{"compound": "monoclinic gallium oxide", "system": "point defect Fᵢ", "method": "r2SCAN with HSE06 band edges", "number of unpaired electrons in the +3 charge state": 0.00, "number of unpaired electrons in the +2 charge state": 1, "number of unpaired electrons in the +1 charge state": 0.00, "number of unpaired electrons in the -1 charge state": 0.00}
{"compound": "TaGaSrO₅", "space_group": "C2/c", "system": "point defect Fe(Ta)", "method": "r2SCAN with HSE06 band edges", "number of unpaired electrons in the +1 charge state": 4, "number of unpaired electrons in the 0 charge state": 3, "number of unpaired electrons in the -2 charge state": 5, "number of unpaired electrons in the -3 charge state": 4}